Simulation summary

With r2SCAN+rVV10, we obtain for tetragonal YNiSi (#129) a formation energy per atom of -0.83 eV atom⁻¹.